MgSc₂HfS₆ [R3, No. 146] by DFT (r2SCAN) → electron polaron coupling constant α 1.91, polaron binding energy for electrons 87 meV, electron effective mass including polaronic renormalisation 1.7 m_0, Fröhlich coupling constant α for holes 1.32, binding energy E_pol of a hole polaron 60 meV, hole polaron effective mass 0.79 m_0